{"compound": "PbCd5Se4Te2", "space_group": "#156", "method": "DFT (r2SCAN)", "hole effective mass (harmonic mean over directions) [m₀]": 0.355}